[GGA-PBEsol] potassium azide (P4/mmm): elastic stiffness coefficient c44 = -0.64 GPa
[PET-MAD-S 1.6 (machine-learned potential)] BeCaSnSiP4 (I-4): elastic stiffness coefficient c44 = 10.29 GPa, polycrystalline Poisson's ratio ν (Hill average) = 0.402